Task: estimate the PET-MAD-S 1.6 (machine-learned potential) result for neutral interstitial Rh in trigonal LaP$_{2}$Rh$_{2}$ (space group P3$_{2}$21, no. 154) (30-atom supercell, elemental reference states).
Answer: formation energy 0.46 eV

Task: estimate the DFT-LDA result for a (110) film of Cr$_{3}$V$_{5}$ (about 8 Å thick, with iron in place of the outermost chromium).
Answer: theoretical band gap 0.00 eV

Task: estimate the HSE result for the (11-20) surface of Ag4CuIn3 (space group P3m1) (7.7 Å film) (remark: doubtful: it includes the strain energy of another functional's geometry).
Answer: surface energy 0.55 J/m2

Task: estimate the r²SCAN result for a neutral vacancy on the Fr sublattice in rhombohedral Ag$_{3}$FrRb$_{2}$Sb$_{2}$ (space group R$\bar{3}$m, no. 166) (32-atom supercell, elemental reference states).
Answer: formation energy 2.22 eV

Task: estimate the HSE result for trigonal Ba$_{3}$Nb$_{2}$O$_{9}$Sr (space group P$\bar{3}$m1, no. 164).
Answer: theoretical widest gap near the Fermi level 4.567 eV and theoretical gap between filled and empty levels 4.567 eV

Q: What does SCAN+rVV10 give for FePt2Ga (space group I4/mmm) (remark: doubtful: it includes the strain energy of another functional's geometry)?
A: The formation energy is -0.56 eV/atom.

Q: What does SevenNet-l3i5 (machine-learned potential) give for Ba2Sr2Ge2AsSe7 (space group P1) (far pair)?
A: The interaction energy of the pair (negative for attraction) is -0.184 eV.

Q: What does r²SCAN give for Ag-site Cd in orthorhombic Ag$_{2}$GeS$_{3}$ (space group Cmc2$_{1}$, no. 36) (x_Cd = 8.33%)?
A: The lattice constant a is 11.75 Å, the lattice constant b is 7.008 Å, the lattice constant c is 6.591 Å, the mean distance from the doped site to its 4 nearest neighbours is 2.559 Å and the change in volume per atom is 1.077 %.

Q: What does HISS give for the (1 0 0) surface plane of tetragonal AcOPZn (space group P4/nmm, no. 129) (thickness t = 14.3 Å)?
A: The theoretical smallest direct gap is 1.987 eV.

Task: estimate the HSE result for the (1 1 0) surface plane of tetragonal LaMg$_{8}$ (space group I4/mmm, no. 139) (thickness t = 6.8 Å).
Answer: work function 3.39 eV

Task: estimate the DFT-LDA result for hexagonal Ga$_{2}$LaNi$_{4}$Zr (space group P$\bar{6}$m2, no. 187) (remark: doubtful: it includes the strain energy of another functional's geometry).
Answer: formation energy -0.53 eV/atom

Q: What does HISS give for the (0 1 0) surface plane of monoclinic Bi$_{2}$F$_{8}$Fe (space group C2/m, no. 12) (thickness t = 7.3 Å)?
A: The largest spin moment on one atom is 3.587 μB.